According to r2SCAN+rVV10, the etch step I(g) → I (on its neighbour Ge), with the surface's Ge-Ge (the named bond) parted, and Ge-H formed (the first reaction of I• near the Ge-Ge dimer bond of (*Ge)2(*GeH)GeI) on Ge(100)-(2×1):H with one H on each dimer atom (periodic surface cell, 1.28 nm² in area) (remark: the radical is already chemically bound; without the halogen atom's spin-orbit coupling) has a change in zero-point energy on adsorption, before reaction of 0.01 eV.